First-principles data

formula & space group & case & method & remark & result \\
\hline
Pd6InSb & P-6m2 & Ga substituting for In, 1 in 6 & r²SCAN & - & mean density of states in a window of roughly ±0.4 eV centred on E_F 0.422 states/eV per atom \\
AlB2-type VB2 & P6/mmm & Al substituting for B, 1 in 16 & HSE & - & substitution energy 4.66 eV \\
La₆C₂BiSb & No. 225 & - & r²SCAN & - & theoretical band-gap energy 0.00 eV \\
K2CuPbN6O12 & Fmmm & neutral K vacancy, 44-atom cell, from the pure elements & MACE-MPA-0 (machine-learned potential) & - & formation energy 3.44 eV \\
zinc-blende InSb & F-43m & Hg substituting for In, 1 in 16 & GGA-PBEsol & - & substitution energy 0.51 eV \\
Ni₄Zn intermetallic & No. 87 & (110) facet, film thickness 11.7 Å & LDA & doubtful: it includes the strain energy of another functional's geometry & surface energy per unit area 2.99 J/m2 \\
Hf₃Rh₂CuGaAl₂ & No. 38 & (010) facet, film thickness 6.2 Å & r²SCAN & - & avg. NN distance r_NN 2.609 Å; extent of the slab's atomic coordinates along the surface normal 4.590 Å; shortest nearest-neighbor distance 2.512 Å \\
Ti₅Co₄Al intermetallic & No. 123 & (101) facet, film thickness 5.7 Å & r²SCAN & doubtful & theoretical band-gap energy 0.00 eV \\
RhBiS2 & R-3m & O substituting for S, 1 in 14 & r²SCAN & - & substitution energy -0.25 eV \\
In₂SnSe (indium tin selenide) & No. 122 & - & PET-OMat-S+D3(BJ) (machine-learned potential) & - & C44 19.57 GPa; VRH Poisson's ratio 0.345; longitudinal wave speed c_L in a polycrystal 3.262 km s⁻¹; transverse wave speed c_T in a polycrystalline solid 1.585 km s⁻¹; Debye temperature Θ_D from the average sound velocity 165.1 K \\
L10 NbIr & - & substitutional Ta impurity at the Nb site, 1 out of 16 & r²SCAN & - & a-axis length 2.864 Å; unit-cell parameter c 3.864 Å; ⟨d⟩ from the doped site to its 12 NNs 2.827 Å; relative change in mean atomic volume 0.026 % \\
Nb₃WCN₃ & No. 156 & (112̄0) facet, film thickness 4.4 Å & r²SCAN & - & theoretical band-gap energy 0.00 eV \\
RuIr₂NiAl₄ intermetallic & No. 99 & neutral vacant Ir site (8-fold site), supercell of 32 atoms & LDA & - & mean density of states in a window of roughly ±0.4 eV centred on E_F 0.321 states/eV per atom \\
Ga₂TeS & No. 10 & - & HSE06+D3 & - & atomic volume 26.6 Å³ per atom \\
FeZrBr₆ (iron zirconium bromide) & No. 12 & substitutional Cr impurity at the Fe site, 1 out of 4 & LDA & doubtful: it includes the strain energy of another functional's geometry & substitution energy -0.55 eV \\
Hf₃Ge₂ (hafnium germanide) & No. 127 & - & optPBE-vdW & - & mean density of states in a window of roughly ±0.4 eV centred on E_F 0.671 states/eV per atom \\